Within r2SCAN+rVV10, a gain peak (mostly the umbrella of CH3 bonded to Mo) in the infrared difference spectrum (after less before, reacting groups only, field normal to the surface, 20 cm-1 line width) of the step O-MoCl4* + AlMe3 → O-MoMeCl3* + AlMe2Cl (earlier: MoCl5 binds at O-H and loses Cl as HCl) on α-cristobalite SiO₂(101) with a single-silanol density of 4.9 nm⁻² (1.6 nm² per periodic cell) (remark: such values missed their lab check in r2SCAN+rVV10; the product may have lower forms) is found to have a harmonic vibrational wavenumber ν̃ of 1182 1/cm.
Within r2SCAN+rVV10, the band of the rock of BH2 bonded to two Ge (mixed with the twist of BH2 bonded to two Ge; one mode per cell) at the reacting site after the step B2H6(g) → BH3* + BH3(g) (at two bonded surface atoms (bare Ge and bare Ge)) on otherwise H-terminated Si(110) (1.3 nm² per periodic cell) (remark: the product may have lower forms) is found to have a harmonic vibrational wavenumber ν̃ of 629 1/cm and a harmonic wavenumber after deuteration (H → D) of 476 1/cm.
The band of the Si-N stretch of NH2 bonded to Si (one mode per cell) at the reacting site after the step N-H* + SiMe2(NMe2)2 → N-SiMe(NMe2)2* + CH4 on β-Si₃N₄(0001) with surface densities of 6.0 nm⁻² for NH₂ and 6.0 nm⁻² for NH (1.5 nm² per periodic cell) was studied in rev-vdW-DF2 (remark: such values missed their lab check in r2SCAN+rVV10; the product may have lower forms), where its harmonic vibrational wavenumber ν̃ equals 824 1/cm.
The band of the bend of CH bonded to two C and Hf (mixed with the C-C stretch of CH bonded to two C and Hf; the highest in wavenumber of 6 such; 4 modes per cell) at the reacting site after the step O-H* + HfCp2Cl2 → O-Hf(C5H5)2Cl* + HCl on OH-covered monoclinic HfO₂(1̄11) (2.3 terminal OH nm⁻², 2.3 bridging OH nm⁻²) (1.3 nm² per periodic cell) was studied in DFT (PBEsol) (remark: such values missed their lab check in r2SCAN+rVV10; the product may have lower forms), where its intensity-weighted mean harmonic frequency equals 1432 1/cm.
The band of the bend of NH bonded to three Al (the 3rd highest in wavenumber of 4 such; one mode per cell) at the reacting site after the step N-H* + HfCl4 → N-HfCl3* + HCl on AlN(10-10), with one NH2 on each top Al and one H on each top N (0.9 nm² cell) was studied in HSE06-D3(BJ) (remark: the product may have lower forms), where its harmonic vibrational wavenumber ν̃ equals 975 1/cm.
Within RPBE at r2SCAN's lattice, the Cd-Si pair (Cd(In)–Si(In)) in cubic indium phosphide in F4̄3m (charge 0, Cs symmetry, local vibrational mode: the 2nd highest of 8 found about its light atoms) (remark: further local modes may be missing) is found to have a harmonic frequency calculated in the 64-atom host supercell with one k-point of 412 1/cm.